With r2SCANh, we obtain for cubic perovskite CaTiO₃ a theoretical lowest direct bandgap of 3.66 eV, a theoretical density of 3.98 g/cm³ and a signed distance to the hull of all other phases (positive above) of 63 meV per atom. Experiment gives CaTiO3 (Pnma) a density of 4.1 g/cm³ (293 K). Experiment gives CaTiO3 (orthorhombic perovskite, Pnma) a smallest direct gap of 3.5 eV (Gamma-Gamma, approximate).

Calculations on Li7Ag5S6 (space group C2) with HSE06 yield a theoretical lowest direct bandgap of 2.25 eV.

Calculations on Ti(PO4)Cl (space group P4/nmm) with HSE06 yield a theoretical lowest direct bandgap of 4.25 eV.

With HSE06, we obtain for LiDyS2 (space group R-3m) (remark: 4f levels left out) a theoretical lowest direct bandgap of 3.83 eV.

With HSE06, we obtain for YBO3 (space group P212121) a theoretical lowest direct bandgap of 6.98 eV.

Calculations on K₂S (space group P6₃/mmc) with HSEsol yield a theoretical lowest direct bandgap of 3.17 eV, a theoretical density of 2.21 g/cm³ and a signed distance to the hull of all other phases (positive above) of 73 meV per atom. When K2S (fluorite, Fm-3m) is measured, the density is 1.8 g/cm³ (X-ray).

Calculations on Hg3ZnI4 (space group P-1) with HSE06 yield a theoretical lowest direct bandgap of 2.11 eV.

Calculations on Ba₂NiF₆ (space group I4/mmm) with r2SCAN+U yield a theoretical lowest direct bandgap of 5.10 eV.

Calculations on K2RuSbO6 (space group R-3) with HSE06 yield a theoretical lowest direct bandgap of 2.18 eV and a theoretical density of 4.40 g/cm³.

With HSE06, we obtain for PdO₂ (space group Pnnm) a theoretical lowest direct bandgap of 1.88 eV.

Calculations on NaBeAs (space group P63/mmc) with HSE06 yield a theoretical lowest direct bandgap of 2.17 eV.

Calculations on Na₅Cu₃Au₂O₁₀ (space group C2/m) with HSE06 yield a theoretical lowest direct bandgap of 2.53 eV.

With HSE06, we obtain for Ba₂Sr(O₂)₃ (space group P-62m) a theoretical lowest direct bandgap of 4.57 eV.

Calculations on ZnAl2SiSb4 (space group I-42m) with HSE06+D3 yield a theoretical lowest direct bandgap of 1.58 eV and a theoretical density of 4.83 g/cm³.

With r2SCAN+U, we obtain for NiFe₂F₆ (space group C2/m) a theoretical lowest direct bandgap of 3.19 eV.

With HSE06, we obtain for NaGaTe₂ (space group I4/mcm) a theoretical lowest direct bandgap of 1.09 eV.

With HSE06, we obtain for Hf₃TeSe₅ (space group P31m) a theoretical lowest direct bandgap of 1.82 eV.

With HSE06, we obtain for hexagonal Tm(OH)₃ (remark: 4f levels left out) a theoretical lowest direct bandgap of 5.49 eV.

Calculations on ZrOS (space group P6₃mc) with PBE yield a theoretical lowest direct bandgap of 2.10 eV.

Calculations on Ba2La2Th2O9 (space group C2/m) with HSE06 yield a theoretical lowest direct bandgap of 5.17 eV.

With r2SCAN+U+rVV10, we obtain for FeWCl₆ (space group P2) a theoretical lowest direct bandgap of 1.04 eV.

With HSEsol, we obtain for RbCuZn₃S₄ (space group R3m) a theoretical lowest direct bandgap of 1.36 eV, a theoretical density of 4.32 g/cm³ and a signed distance to the hull of all other phases (positive above) of 35 meV per atom.

With r2SCAN+U, we obtain for Zn₃FeInO₆ (space group R3m) a theoretical lowest direct bandgap of 1.85 eV.

With HSE06, we obtain for thortveitite-type Zn₂V₂O₇ a theoretical lowest direct bandgap of 3.81 eV.